Crystal, System, Functional, Remark, Transition level above valence band of bixbyite In2O3 (+2/0) [eV]
V_O near the interface of an amorphous Al₂O₃ layer on bixbyite In₂O₃(001), "a-Al₂O₃ side of interface 2, d = 0.0 Å", HISS, one site in one model; the defect moves or rebonds away from this site; includes a wider rearrangement of the stack; a lower structure may be missing; the same calculation in HSE06 missed its lab check, 3.29